DFT results

PET-MAD-S 1.6 (machine-learned potential) run on zinc telluride (F-43m, cubic) finished: VRH shear modulus G = 23.99 GPa, VRH Young's modulus = 61.54 GPa, C11 = 67.84 GPa, C12 = 36.79 GPa, C44 = 32.13 GPa, Poisson's ratio (Voigt–Reuss–Hill average) = 0.282; vs experimental value: shear modulus = 23 GPa (polycrystal, 298 K), Young's modulus = 61.1 GPa, C11 = 71.1 GPa (298 K), C12 = 40.7 GPa (cubic), C44 = 31.15 GPa (cubic, single crystal, 298 K), Poisson's ratio = 0.3
PET-OMat-S+D3(BJ) (machine-learned potential) run on BiSbSe3 (R3m, rhombohedral) finished: VRH shear modulus G = 19.21 GPa, VRH Young's modulus = 49.48 GPa, C11 = 76.92 GPa, C12 = 24.96 GPa, C13 = 26.27 GPa, C33 = 48.86 GPa